Simulation summary

When antipolar orthorhombic Pbca Hf0.5Zr0.5O2 with a thulium cation fraction of 12.5% and a compensating oxygen-vacancy concentration of 3.12% of O sites (stress-free, one quasi-random Hf14Zr14Tm4O62 cell) is calculated with r²SCAN+rVV10, the volume per cation site is 33.97 Å³.